- monoclinic Sr2CdIrO6 (P21/c): r2SCAN, by a search for non-collinear orders net magnetic moment (non-collinear calculation) 0.00 μB per formula unit
- orthorhombic ScFe6Al6 (Immm): r2SCAN, by a search for non-collinear orders net magnetic moment (non-collinear calculation) 11.67 μB per formula unit